Computed values

[HSE06] Ag2In2SeS3 (C2), interstitial H: transition level above valence band (+1/0) = 1.33 eV, transition level below conduction band (+1/0) = 0.02 eV
[r2SCAN with HSE06 band edges] PS4Y (No. 142), chlorine dopant on a sulfur site (Cl_{S}), Wyckoff position 32g (0.09, 0.11, 0.0) (remark: further charges may be stable): emission width at 300 K (hole capture at charge -1) = 0.49 eV
[r2SCAN] LaCo2As2 (lanthanum cobalt arsenide) (No. 139), (101)-oriented surface, terminated by a half layer of La over Co: outer atoms move out from slab middle (La) = -0.24 Å
[r2SCAN] rutile GeO2 (P42/mnm), As on Ge's site next to Sb on Ge's site: lowest energy found relative to the nearest pair (charge +2, 4.41 Å apart) = -0.10 eV
[r2SCAN] Sr2IrIn8 (P4/mmm), (101) surface, ending in In over Sr: work function = 3.0 eV
[r2SCAN] LuBiO4 (lutetium bismuth oxide) (No. 15), neutral bismuth monovacancy (V_{Bi}), Bi-rich: unrelaxed formation energy = 10.86 eV, change of net moment = 1 μB
[HSE06] YScN2 (yttrium scandium nitride) (No. 123), (110)-oriented surface, terminated by YScN2 over YScN2, from the bulk band edges: electron affinity = 2.7 eV
[HSE06] fluorite CaF2, lanthanum dopant on a calcium site neighboring a fluorine monovacancy (La_{Ca}–V_{F}): binding energy (positive if they attract) (between neutral defects) = 1.01 eV
[r2SCAN+rVV10 with HSE06 band edges] PdGeSeS2 (C2/m), F on S's site, site 4i at 0.13 0 0.96: zero phonon line (hole capture at charge 0) = 1.15 eV, relaxation energy (hole capture at charge 0) = 0.58 eV, mean phonon energy (hole capture at charge 0) = 21 meV, lower bound on the Huang Rhys factor (hole capture at charge 0) = 28.0, classical barrier to nonradiative capture (hole capture at charge 0) = 0.14 eV, emission peak if radiative (hole capture at charge 0) = 0.57 eV
[HSE06] HfZrO4 (hafnium zirconium oxide) (No. 7), aluminum dopant on a zirconium site neighboring a magnesium dopant on a hafnium site (Al_{Zr}–Mg_{Hf}), ordered arrangement of the alloy atoms (remark: the host may rearrange around Al_Zr–Mg_Hf(0); Al_Zr–Mg_Hf can rearrange into a lower defect; the host may rearrange around Mg_Hf(0)): binding energy (positive if they attract) (between neutral defects) = 1.34 eV
[HSE06] Cu6Zn3As4S12 (R3), (11-20) surface, ending in CuS over ZnS, from the bulk band edges: electron affinity = 3.6 eV
[r2SCAN with HSE06 band edges] O4Sc2Zn spinel, antisite scandium on the zinc sublattice (Sc_{Zn}): transition level above valence band (+1/0) = 4.85 eV, transition level below conduction band (+1/0) = 0.03 eV